Simulation summary

| Crystal | Space group | Functional | Result |
|---|---|---|---|
| Al3Ru6TaTi2 | No. 164 | hybrid DFT (HSE06) | theoretical bandgap 0.0 eV |
| Al6NiTi3 | No. 38 | MACE-MPA-0 (machine-learned potential) | Debye temperature (elastic) 464.2 K |